ML MoS2 atop polar ML CuBiP2S6 (2x2 on 1x1, misfit strain in the polar layer, its P away from MoS2, Cu-free side at the interface) was studied in rev-vdW-DF2 (remark: not checked against measurements), where its VBM relative to the vacuum level above equals -6.103 eV and its conduction band edge with respect to the vacuum level above the slab equals -4.508 eV.
a 5-layer WSe2 slab with the stacking sequence AbA-BcB-AbA-BaB-AbA (site letters run upward through the stack, cations lowercase and anions uppercase) was studied in HSE06 on r²SCAN+rVV10 geometries (remark: not checked against measurements), where its valence band maximum at the Γ point with respect to the top-surface vacuum level equals -5.228 eV, its fraction of the VBM probability density in layer 1 from the bottom equals 8 %, its fraction of the VBM probability density in layer 2 from the bottom equals 34 %, its fraction of the VBM probability density in layer 3 from the bottom equals 36 %, its fraction of the VBM probability density in layer 4 from the bottom equals 19 % and its fraction of the VBM probability density in layer 5 from the bottom equals 4 %.
an SnS-type monolayer of GeSe (at -2% biaxial strain, relaxed from a polar start) was studied in PBEsol with spin-orbit coupling (remark: not checked against measurements), where its valence band maximum relative to the vacuum above (at 0.80 of the way from Γ to X) equals -3.946 eV and its CBM energy at 0.81 of the distance from Γ to Y, referenced to the top-surface vacuum level equals -3.454 eV.
Within HSE06 on r²SCAN+rVV10 geometries, a 5-layer stack of MoS2 in AbA BcB CaC AbA CaC stacking (site letters run upward through the stack, cations lowercase and anions uppercase) (remark: not checked against measurements) is found to have a valence band maximum at the Γ point with respect to the top-surface vacuum level of -5.747 eV, a fraction of the VBM probability density in layer 1 from the bottom of 2 %, a fraction of the VBM probability density in layer 2 from the bottom of 13 %, a fraction of the VBM probability density in layer 3 from the bottom of 36 %, a fraction of the VBM probability density in layer 4 from the bottom of 40 % and a fraction of the VBM probability density in layer 5 from the bottom of 10 %.
a MoSe2/WSe2/WSe2 van der Waals heterostructure (bottom/middle/top) in the AbA/CaC/AbA configuration (stacking order: bottom → top, anions: uppercase, in-plane lattices: strained to match) was studied in HSE06 on r²SCAN+rVV10 geometries (remark: not checked against measurements), where its valence band maximum at the Γ point with respect to the top-surface vacuum level equals -5.347 eV, its fraction of the VBM probability density in layer 1 from the bottom equals 14 %, its fraction of the VBM probability density in layer 2 from the bottom equals 59 %, its fraction of the VBM probability density in layer 3 from the bottom equals 27 %, its E_C(K) − E_vac,top equals -3.785 eV and its CBM weight on layer 1 from the bottom equals 100 %.
AbA/CaC/BcB/CbC-stacked 4-layer MoSe2 (site letters run upward through the stack, cations lowercase and anions uppercase) was studied in DFT-LDA (remark: not checked against measurements), where its VBM relative to the vacuum level above equals -5.135 eV and its conduction band edge with respect to the vacuum level above the slab equals -4.312 eV.
a 4-layer stack of H-MoTe2 in AbA BcB AbA BcB stacking (site letters run upward through the stack, cations lowercase and anions uppercase) was studied in rev-vdW-DF2 (remark: not checked against measurements), where its VBM relative to the vacuum level above equals -5.027 eV and its conduction band edge with respect to the vacuum level above the slab equals -4.176 eV.
an antiparallel bilayer of Bi2Se3 on InSe in AbbA CbAcB stacking (stacking order: bottom → top, anions: uppercase, in-plane lattices: strained to match) was studied in r²SCAN+rVV10 (remark: not checked against measurements), where its highest valence-band energy minus the top-side vacuum energy, at 0.12 of the way from the Γ point to the K point equals -5.830 eV, its fraction of the VBM probability density in layer 1 from the bottom equals 58 %, its fraction of the VBM probability density in layer 2 from the bottom equals 42 %, its zone-center conduction-band minimum (CBM) measured from the upper-surface vacuum level equals -4.801 eV, its CBM weight on layer 1 from the bottom equals 8 % and its CBM weight on layer 2 from the bottom equals 92 %.
2D NbOCl2 (monolayer, NbOI2 prototype) (at +2% strain along the metal-oxygen chain axis with the other axis held, relaxed from a polar start) was studied in DFT (PBEsol) (remark: not checked against measurements), where its VBM relative to the vacuum level above equals -5.892 eV and its conduction band edge with respect to the vacuum level above the slab equals -4.953 eV.
a bilayer of H-MoSTe (S-Mo-Te from the bottom) on WSe2 in AbA CaC stacking (sites lettered from the bottom, anions in capitals, strained to a common lattice) was studied in rev-vdW-DF2 with spin-orbit coupling (remark: not checked against measurements), where its valence band maximum at the K point with respect to the top-surface vacuum level equals -3.701 eV, its fraction of the VBM probability density in layer 1 from the bottom equals 99 %, its fraction of the VBM probability density in layer 2 from the bottom equals 1 %, its CBM energy at 0.56 of the distance from Γ to K, referenced to the top-surface vacuum level equals -3.522 eV, its CBM weight on layer 1 from the bottom equals 2 % and its CBM weight on layer 2 from the bottom equals 98 %.
Within rev-vdW-DF2, a 6-layer stack of InSe in AbbA BccB CaaC AbbA BccB CaaC stacking (site letters run upward through the stack, cations lowercase and anions uppercase) (remark: not checked against measurements) is found to have a VBM relative to the vacuum level above of -5.568 eV and a conduction band edge with respect to the vacuum level above the slab of -5.100 eV.
Within DFT-LDA, an antiparallel bilayer of GaS in AbbA CbbC stacking (sites lettered from the bottom, anions in capitals) (remark: not checked against measurements) is found to have a VBM relative to the vacuum level above of -6.053 eV and a conduction band edge with respect to the vacuum level above the slab of -4.081 eV.
monolayer HfSe2 on monolayer ZrSe2 (parallel, AbC BcA stacking) (stacking order: bottom → top, anions: uppercase, in-plane lattices: strained to match) was studied in DFT-LDA (remark: not checked against measurements; rough, as the gap is nearly or fully closed), where its VBM relative to the vacuum level above equals -5.553 eV and its conduction band edge with respect to the vacuum level above the slab equals -5.476 eV.
Within rev-vdW-DF2, an anti-aligned HfSe2 bilayer in the AbC AcB registry (P = 2 GPa along the layer normal, ABC notation starting at the bottom, uppercase for anion sites) (remark: not checked against measurements) is found to have a VBM relative to the vacuum level above of -5.578 eV and a conduction band edge with respect to the vacuum level above the slab of -5.165 eV.
Within HSE06 on r²SCAN+rVV10 geometries, a PtS2 monolayer on a polar single-layer α-In2Se3 substrate (cells: 2×2 on √3×√3, twist: 30°, polar layer: strained to match, dipole toward PtS2, fourfold side at the interface) (remark: not checked against measurements) is found to have a valence band maximum relative to the vacuum above (at 0.47 of the way from Γ to K in the supercell's folded zone) of -5.687 eV, a fraction of the VBM probability density in layer 1 from the bottom of 100 %, a fraction of the VBM probability density in layer 2 from the bottom of 0.00 %, a conduction band minimum relative to the vacuum above (at 0.92 of the way from Γ to M in the supercell's folded zone) of -4.368 eV, a CBM weight on layer 1 from the bottom of 2 % and a CBM weight on layer 2 from the bottom of 98 %.
polar α-In2Se3-type monolayer Ga2Se3 covered with a monolayer of HfSe2 (1×1 on 1×1, polar layer lattice-matched by strain and polarized toward HfSe2, contact on its tetrahedral side) was studied in rev-vdW-DF2 with spin-orbit coupling (remark: not checked against measurements; rough, as the gap is nearly or fully closed), where its VBM with respect to the top-side vacuum level (at 0.28 of the way from Γ to M) equals -5.191 eV, its fraction of the VBM probability density in layer 1 from the bottom equals 100 %, its fraction of the VBM probability density in layer 2 from the bottom equals 0.00 %, its conduction band edge at M with respect to the vacuum level above the slab equals -5.197 eV, its CBM weight on layer 1 from the bottom equals 2 % and its CBM weight on layer 2 from the bottom equals 98 %.
Within HSE06 on r²SCAN+rVV10 geometries, a bilayer of MoSSe (S-Mo-Se from the bottom) in AbA BcB stacking (site letters run upward through the stack, cations lowercase and anions uppercase) (remark: not checked against measurements) is found to have a valence band maximum at the Γ point with respect to the top-surface vacuum level of -4.894 eV, a fraction of the VBM probability density in layer 1 from the bottom of 80 %, a fraction of the VBM probability density in layer 2 from the bottom of 20 %, an E_C(K) − E_vac,top of -3.635 eV, a CBM weight on layer 1 from the bottom of 0.00 % and a CBM weight on layer 2 from the bottom of 100 %.
a bilayer of H-WSTe (S-W-Te from the bottom) on WSe2 in AbA CaC stacking (sites lettered from the bottom, anions in capitals, strained to a common lattice) was studied in optB86b-vdW (remark: not checked against measurements), where its VBM relative to the vacuum level above equals -3.772 eV and its conduction band edge with respect to the vacuum level above the slab equals -3.214 eV.
Within HSE06 on r²SCAN+rVV10 geometries, an antiparallel bilayer of MoSi2N4 in AbBcBbA BaAcAaB stacking (site letters run upward through the stack, cations lowercase and anions uppercase) (remark: not checked against measurements) is found to have a valence band maximum at the Γ point with respect to the top-surface vacuum level of -5.827 eV, a fraction of the VBM probability density in layer 1 from the bottom of 50 %, a fraction of the VBM probability density in layer 2 from the bottom of 50 %, an E_C(K) − E_vac,top of -3.492 eV, a CBM weight on layer 1 from the bottom of 50 % and a CBM weight on layer 2 from the bottom of 50 %.
2D GeS (monolayer, SnS prototype) (-2% uniaxial armchair strain, no in-plane Poisson relaxation, optimization started from the polar phase) was studied in r2SCAN meta-GGA (remark: not checked against measurements), where its VBM relative to the vacuum level above equals -5.307 eV and its conduction band edge with respect to the vacuum level above the slab equals -3.329 eV.
Within rev-vdW-DF2, a 5-layer stack of BN in Ab Bc Ca Bc Ca stacking (site letters run upward through the stack, cations lowercase and anions uppercase) (remark: not checked against measurements) is found to have a VBM relative to the vacuum level above of -5.763 eV and a conduction band edge with respect to the vacuum level above the slab of -1.631 eV.
Within rev-vdW-DF2 with spin-orbit coupling, an AbbA BcA-stacked parallel HfSe2-on-GaSe heterobilayer (stacking order: bottom → top, anions: uppercase, in-plane lattices: strained to match) (remark: not checked against measurements) is found to have a valence band maximum at the Γ point with respect to the top-surface vacuum level of -5.555 eV, a fraction of the VBM probability density in layer 1 from the bottom of 1 %, a fraction of the VBM probability density in layer 2 from the bottom of 99 %, a conduction band edge at M with respect to the vacuum level above the slab of -5.168 eV, a CBM weight on layer 1 from the bottom of 1 % and a CBM weight on layer 2 from the bottom of 99 %.
Within rev-vdW-DF2, a parallel heterobilayer of ZrSe2 on GaSe with AbbA CaB stacking (stacking order: bottom → top, anions: uppercase, in-plane lattices: strained to match) (remark: not checked against measurements) is found to have a VBM relative to the vacuum level above of -5.767 eV and a conduction band edge with respect to the vacuum level above the slab of -5.348 eV.
a 4-layer stack of WSi2N4 in AbBcBbA BcCaCcB AbBcBbA BcCaCcB stacking (site letters run upward through the stack, cations lowercase and anions uppercase) was studied in rev-vdW-DF2 (remark: not checked against measurements), where its VBM relative to the vacuum level above equals -5.181 eV and its conduction band edge with respect to the vacuum level above the slab equals -3.276 eV.
Within HSE06 on r²SCAN+rVV10 geometries, MoSSe on MoSe2 (bilayer, AbA CbC, Se-Mo-S bottom to top) (stacking order: bottom → top, anions: uppercase, in-plane lattices: strained to match) (remark: not checked against measurements) is found to have a valence band maximum at the Γ point with respect to the top-surface vacuum level of -6.309 eV, a fraction of the VBM probability density in layer 1 from the bottom of 19 %, a fraction of the VBM probability density in layer 2 from the bottom of 81 %, an E_C(K) − E_vac,top of -4.582 eV, a CBM weight on layer 1 from the bottom of 0.00 % and a CBM weight on layer 2 from the bottom of 100 %.
polar α-In2Se3-type monolayer In2S3 covered with a monolayer of HfSe2 (1×1 HfSe2 on the octahedral side of a 1×1 polar layer, the latter strained to match with its dipole pointing away from the interface) was studied in rev-vdW-DF2 (remark: not checked against measurements; rough, as the gap is nearly or fully closed), where its VBM relative to the vacuum level above equals -5.673 eV and its conduction band edge with respect to the vacuum level above the slab equals -5.620 eV.
Within optB86b-vdW, a bilayer of α-In2Se3 (fourfold side up) on α-In2Se3 (fourfold side down) in AbBcA BaCcB stacking (under a vertical pressure of 4 GPa, sites lettered from the bottom, anions in capitals) (remark: not checked against measurements; a layer's own planes slip at some shifts, so it may keep its form only by symmetry) is found to have a VBM relative to the vacuum level above of -4.878 eV and a conduction band edge with respect to the vacuum level above the slab of -4.640 eV.
Within rev-vdW-DF2, a bilayer of α-In2Se3-type In2S3 (fourfold side down) in AbBcA CaAbC stacking (site letters run upward through the stack, cations lowercase and anions uppercase) (remark: not checked against measurements; rough, as the gap is nearly or fully closed; a layer's own planes slip at some shifts, so it may keep its form only by symmetry) is found to have a VBM relative to the vacuum level above of -7.189 eV and a conduction band edge with respect to the vacuum level above the slab of -7.188 eV.
Within optB86b-vdW, an antiparallel bilayer of CdI2-type ZnCl2 on H-MoTe2 in AbA BaC stacking (stacking order: bottom → top, anions: uppercase, in-plane lattices: strained to match) (remark: not checked against measurements) is found to have a VBM relative to the vacuum level above of -4.922 eV and a conduction band edge with respect to the vacuum level above the slab of -3.781 eV.
Within HSE06 on r²SCAN+rVV10 geometries, a bilayer of WSSe (S-W-Se from the bottom) on WSSe (Se-W-S from the bottom) in AbA BaB stacking (site letters run upward through the stack, cations lowercase and anions uppercase) (remark: not checked against measurements) is found to have a valence band maximum at the Γ point with respect to the top-surface vacuum level of -4.972 eV, a fraction of the VBM probability density in layer 1 from the bottom of 50 %, a fraction of the VBM probability density in layer 2 from the bottom of 50 %, an E_C(K) − E_vac,top of -3.263 eV, a CBM weight on layer 1 from the bottom of 50 % and a CBM weight on layer 2 from the bottom of 50 %.
monolayer WS2 on a polar monolayer of α-In2Se3-type Al2Se3 (2×2 on √3×√3 cells, rotated by 30°, the polar layer strained to fit, the polar layer's dipole away from WS2, which lies on its sixfold side) was studied in r²SCAN+rVV10 (remark: not checked against measurements), where its valence band maximum relative to the vacuum above (at Γ in the supercell's folded zone) equals -5.920 eV, its fraction of the VBM probability density in layer 1 from the bottom equals 4 %, its fraction of the VBM probability density in layer 2 from the bottom equals 96 %, its conduction band minimum relative to the vacuum above (at M in the supercell's folded zone) equals -4.854 eV, its CBM weight on layer 1 from the bottom equals 99 % and its CBM weight on layer 2 from the bottom equals 1 %.
Within rev-vdW-DF2, 1L-WSSe on 1L-MoSe2 (AbA/BaB, S-W-Se bottom to top) (stacking order: bottom → top, anions: uppercase, in-plane lattices: strained to match) (remark: not checked against measurements) is found to have a VBM relative to the vacuum level above of -4.756 eV and a conduction band edge with respect to the vacuum level above the slab of -3.669 eV.